First-principles data

- GdNbO4 in I41/a, (001) surface, 11.0 Å film: DFT-r2SCAN largest single-site spin moment (m_max) 6.752 μB
- BaSrBiF2 in I4mm, (100) surface, 4.1 Å film: DFT (LDA) computed bandgap energy 0.00 eV
- TlCs₂Sb in P2₁/m, No. 11: DFT-HSE06 cell volume per atom 50.5 Å³ per atom
- (001)-oriented CaCO₃ surface in P1̄, No. 2, 12.5-Å-thick slab: DFT-PBEsol IP 6.02 eV